DFT results

Formula, Symmetry, System, Method, Remark, Result
hexafluorobutadiene adsorbed on bare Ru(0001), -, "coverage 0.99 per nm², intact", rev-vdW-DF2, the same calculation in r2SCAN+rVV10 missed its lab check, "adsorption energy, negative when adsorption is favourable -2.57 eV"
amorphous ternary oxide containing gallium and zinc in a mole ratio of 1 to 5, -, nearest metal to an H on metal at interstitial H (charge -1), HSE06 ΔSCF on r2SCAN geometries, "not checked against measurements; a learned potential made the glass; without the cell's charged background, about 0.2 eV higher per unit of positive charge; some sites include a lasting rearrangement of the glass; most sites probably have a lower form", "Zn 2p binding energy minus its mean value in the defect-free film (averaged over 7 Zn sites) 0.16 eV; Zn 2p CLS (min. of 7 Zn sites, site BE minus average Zn BE in the defect-free film) -0.15 eV; Zn 2p BE shift vs. the defect-free film's Zn mean (highest of 7 sites occupied by Zn) 0.45 eV"
gaseous TaCl4(NSi2H6), -, name: tetrachloro(disilylamido)tantalum, B2GP-PLYP-D3(BJ)//ωB97X-D3(BJ), not checked against measurements, vertical ionization potential 10.51 eV; IP_ad 9.36 eV; vertical EA 1.85 eV; AEA 2.16 eV; anion VDE 2.49 eV
"bare, unpassivated NiSi(010) (space group No. 62, Pnma setting, b shortest)", -, "F atom (bonded to Si of the surface) of reacted CH2F2 (split into CH2F (on Si) and F (on Si)), coverage 0.89 per nm²", r2SCAN ΔSCF on r2SCAN+rVV10 geometries, "its lab check passed, but had no case like this; the thin slab distorts; the surface is metastable, as it has a lower form; other products may be lower", "F 1s BE (vs. EF, one-point calibration to experiment) 685.11 eV"
a-InGaZnO (In:Ga:Zn = 4:1:1), -, "O atom (bonded to 2 In, 1 Ga and 1 Zn at 2.04 to 2.22 Å), defect-free, quenched sample 4", LAK on r2SCAN geometries, such values missed their lab check; a learned potential made the glass, ¹⁷O QCC (C_Q) 2.87 MHz
InGaZnO₄ in the amorphous state, -, "O atom (bonded to 1 In, 1 Ga and 1 Zn; 3.17 Å from the defect) at an O vacancy (charge 0; the missing O was bonded to 1 In and 3 Zn; nearest metals In at 1.6 Å, Zn at 1.8 Å, Zn at 2.2 Å, Zn at 2.6 Å and In at 3.2 Å)", HSE06 on r2SCAN geometries, such values missed their lab check; a learned potential made the glass, ¹⁷O QCC (C_Q) 4.29 MHz
Mn grain boundary diffusion along the Σ9 (221)[11̄0] symmetric tilt boundary in fcc Cu, -, -, DFT-PBEsol, the same calculation in r2SCAN missed its lab check, Em(Mn_Cu–V_Cu) along [11̄0] 0.73 eV; Em(Mn_Cu–V_Cu) along [114̄] 0.77 eV
amorphous ternary oxide containing indium and zinc in a mole ratio of 1 to 3, -, "O atom (neighbours Zn at 1.95 Å (which has 4 O), Zn at 2.01 Å (4 O), Zn at 2.01 Å (3 O), In at 2.08 Å (5 O); 2.77 Å from the defect) at an O vacancy (charge 0; the missing O was bonded to 1 In and 3 Zn; nearest metals Zn at 1.6 Å, Zn at 1.8 Å, In at 1.9 Å, Zn at 3.1 Å and Zn at 3.2 Å)", HSE06 on r2SCAN geometries, such values missed their lab check; a learned potential made the glass; it may ionize in a larger cell, ¹⁷O QCC (C_Q) 2.65 MHz; ηQ 0.14
amorphous Ta2O5 with 4.7 OH per nm², -, "reaction Mo(CO)6 → Mo(CO)5* + CO, 1.27 nm² cell", HSE06-D3(BJ)//r2SCAN+rVV10, r2SCAN+rVV10 missed its lab check on barriers; one patch of a glass that a learned potential made; the slab has a lower form, transition-state energy relative to the adsorbed state 1.29 eV; ΔETS (vs. separated reactants) 0.29 eV
isobutene adsorbed on α-cristobalite SiO2(101) with 4.9 single silanols per nm², -, "coverage 0.61 per nm², intact", ωB97M-V//r2SCAN+rVV10, the same calculation in r2SCAN+rVV10 missed its lab check, "adsorption energy, negative when adsorption is favourable -0.52 eV"
fluorinated α-phase Al₂O₃(0001) with 10.2 F per square nanometre, -, "reaction Al(C2H5)* + F* + C2H6(g) → Al(C2H5)2* + HF(g) at a top Al atom (originally bonded to 3 F and 3 O), in a rebuilt form of the surface, 1.37 nm² cell", ωB97M-V//r2SCAN+rVV10, "not checked against measurements; a state may be metastable; the starting site has a lower form; the surface has many rebuilt forms, and lower ones may exist", reaction energy of the ligand's uptake 2.97 eV
cubic Nb, Im3̄m, "magnesium on a niobium site at a coherent twin boundary (CTB) on (112), after sliding sideways from the ideal structure", DFT (r2SCAN), not checked against measurements; the reference site may not be converged, segregation energy at the site closest to the fault plane (negative = bound) -0.106 eV
CHNH* dissociation to CNH* + H* on Si-terminated IrSi(011) (cell axes ordered b < a < c), -, -, rev-vdW-DF2, -, "stretched C-H bond length in the TS geometry (bond breaking) 1.56 Å; ν‡ (magnitude of the imaginary frequency, fixed slab) 826 cm-1; Q_ads^TS (Bader, net) -0.69 e; zero-point vibrational energy correction to the forward reaction barrier -0.16 eV"
clean TiN(100) vs. a-SiO₂ with 4.1 OH/nm², -, "initial uptake of TiCl4 after the inhibitor acetic acid (100 Pa; a layer with a one-molecule gap in each cell wherever it stays), precursor at 10 Pa", transition-state theory on rev-vdW-DF2//r2SCAN+rVV10 (no better than guessing on published processes), "this method missed its lab check on sticking probabilities; first steps on ideal surfaces, not a film's selectivity; one patch of a glass that a learned potential made; the limits are for a further step that takes 1 s or no time; the slab has a lower form; this approach missed its lab check on selectivity; uptake on TiN(100) is rough", "log₁₀ of uptake rate on TiN(100) over SiO₂ (lower limit, 150 °C) -0.9; upper bound of the log10 uptake-rate ratio of TiN(100) to SiO₂ at 150 °C 6.3"
orthorhombic Hf0.5Zr0.5O2(100) on amorphous SiO2, -, Si atom (bonded to 3 O at 1.61 to 1.65 Å and 1 Si at 2.34 Å; 3.3 Å from the defect's centre; 1.6 Å into the amorphous SiO2 from the interface) at an O vacancy (charge 0; 0.7 Å into the amorphous SiO2 from the interface) in a stack, hybrid DFT (HSE06), one small model of the interface; the alloy is an ordered stand-in; atoms move off their sites, ground-state intrinsic atomic orbital (IAO) charge on the silicon atom 1.36 e
P21/c monoclinic Hf₀.₅Zr₀.₅O₂ with 3.12% La and 3.12% Ga cation-site substitution and 1.56% compensating O-site vacancies, -, "stress-free, one quasi-random Hf15Zr15LaGaO63 cell", DFT-PBEsol, not checked against measurements, "energy difference from the polar Pca2_1 phase, E − E(Pca2_1) -36.1 meV per formula unit"